Simulation summary

Within rev-vdW-DF2, N2 adsorbed on Al-terminated γ-TiAl(110) (remark: this method missed its lab check on binding energies) is found to have a harmonic free energy of adsorption at 10 Pa (200 °C) of -0.04 eV, a harmonic free energy of adsorption at 10 Pa (300 °C) of 0.21 eV and a harmonic free energy of adsorption at 10 Pa (400 °C) of 0.46 eV.